Task: estimate the r2SCAN+U+rVV10 result for Rb3WCl7 [P4/mbm].
Answer: magnitude of the W spin magnetic moment with spin-orbit coupling 1.22 μ_B

Q: What does DFT (r2SCAN) give for tetragonal Ir4Ba3Si16 [I4/mmm]?
A: The plasma energy is 3.30 eV, the root-mean-square Fermi velocity is 3.91 ×10⁵ m/s, the product of electrical resistivity ρ and carrier mean free path λ is 19.2 ×10⁻¹⁶ Ω m², the minimum plasma frequency is 2.94 eV, the largest principal plasma frequency is 3.47 eV and the ρ0λ along the best axis is 18.0 ×10⁻¹⁶ Ω m².

Q: What does DFT (r2SCAN) give for orthorhombic GaTa3N [Cmcm]?
A: The shear elastic modulus is 108 GPa, the tensile modulus is 283 GPa, the transverse contraction ratio is 0.31, the ρ is 14.6 g/cm³, the bulk modulus is 245 GPa and the universal anisotropy is 0.59.

Q: What does DFT (r2SCAN) give for tetragonal Ga4Ni2Co [I4/mmm]?
A: The logarithmic volume derivative of the magnetic moment is 1.71 and the bulk modulus is 149 GPa.

Q: What does DFT (r2SCAN) give for TiNi7 [Fm-3m]?
A: The Vzz at the Ti nucleus is 0.00 ×10²¹ V/m².

Q: What does DFT (r2SCAN) give for tetragonal Ta2TiSi2 [P4/mbm]?
A: The Ti 3d PDOS per atom integrated over occupied states is 2.9, the DOS-weighted average of E − EF over occupied Ti 3d states is -2.01 eV, the Ta 5d PDOS per atom integrated over occupied states is 4.3, the DOS-weighted average of E − EF over occupied Ta 5d states is -2.91 eV, the Si 3p PDOS per atom integrated over occupied states is 2.9 and the DOS-weighted average of E − EF over occupied Si 3p states is -4.38 eV.

Task: estimate the r2SCAN+rVV10 result for NaInSnSe4 [I-4].
Answer: volume per atom 30.7 Å3/atom

Task: estimate the DFT (r2SCAN) result for Y4MgRh [F-43m] (remark: metallic, and in good metals electrons carry most of the heat).
Answer: bulk-to-shear modulus ratio 2.34, longitudinal sound velocity vL 4.18 km s⁻¹, speed of sound (transverse waves) 2.18 km s⁻¹, average sound speed v_avg 2.44 km s⁻¹, Debye characteristic temperature 241 K and minimum phonon thermal conductivity 0.52 W/m-K

Task: estimate the hybrid DFT (HSE06) result for PdV2S6 [C2/m].
Answer: calculated E_gap 0.00 eV

Task: estimate the DFT (r2SCAN) result for tetragonal InPd2Dy2 [P4/mbm].
Answer: density of states at the Fermi level 0.50 per eV per atom

Q: What does DFT (r2SCAN) give for RhTi4S8 [C2/m]?
A: The local magnetic moment on Rh is 0.21 μ_B.

Q: What does DFT (r2SCAN) give for orthorhombic Al3Cu2FeZr2Sc [Amm2]?
A: The abs(CQ) for Cu is 23.5 MHz and the Cu NQR frequency ν_NQR (highest line) is 13.6 MHz.